Q: What does HSE give for MgZnSe2 [P3m1] (+2.4% biaxial strain in the (0001) plane)?
A: The calculated E_g^dir is 2.368 eV.

Q: What does r²SCAN give for Zn4SiGe3N8 [P1] (+2.4% uniaxial strain along [010])?
A: The electron effective mass is 0.23 m₀.